Simulation summary

r²SCAN run on Co3CuBe2Si2 (P-4m2) finished: crystallographic density Dx = 6.65 g/cc, decomposition energy (negative if stable) = 59 meV per atom, cohesive energy (E_coh) = 4.72 eV per atom, density of states at the Fermi level = 0.30 per eV per atom
r²SCAN run on CaPbF4 (I41/amd) finished: crystallographic density Dx = 5.84 g/cc, decomposition energy (negative if stable) = 19 meV per atom, cohesive energy (E_coh) = 4.78 eV per atom